DFT results

Lu2ZrO4I2 [I4/mmm, No. 139]
functional: rev-vdW-DF2
net magnetization: 0.0 Bohr magnetons per atom

K6HgSe4 [P63mc]
functional: r2SCAN
clamped-ion dielectric permittivity ε(∞): 3.86